{"compound": "ZrV4Hf", "space_group": "F-43m", "method": "HSE06", "remark": "without LO-TO splitting", "top optical phonon [cm-1]": 169}
{"compound": "monoclinic ZrIr2SSe5", "space_group": "Cm", "method": "r2SCAN+rVV10", "density [g/cm³]": 7.769, "mean distance to the nearest neighbour [Å]": 2.479, "lattice constant a [Å]": 13.77, "lattice constant b [Å]": 3.636, "lattice constant c [Å]": 8.158, "β of the conventional cell [°]": 109.1}